Calculations on K2BaGe2Te2O12 in No. 147 with r²SCAN yield a principal EFG component Vzz at K of -6.42 10²¹ V/m², an asymmetry parameter of the electric field gradient at the potassium site of 0.00, a ³⁹K NQR frequency of 4.68 MHz and a nuclear quadrupole coupling constant of potassium-39 of 9.37 MHz.
With r²SCAN, we obtain for trigonal K2GeF6 a principal EFG component Vzz at K of 0.37 10²¹ V/m², an asymmetry parameter of the electric field gradient at the potassium site of 0.00, a ³⁹K NQR frequency of 0.27 MHz and a nuclear quadrupole coupling constant of potassium-39 of 0.53 MHz.